Computed values

| crystal | case | experimental value | theory | electron affinity [eV] |
|---|---|---|---|---|
| (110) rutile titanium(IV) oxide surface | film thickness 12.9 Å | TiO2 (rutile, P42/mnm): electron affinity = 3.9 eV (approximate) | DFT-LDA | 5.68 |
| InN (indium mononitride) | (11-20)-oriented slab, ≈7 Å thick, In → Sc substitution at the outermost In sites | - | r2SCAN meta-GGA | 2.17 |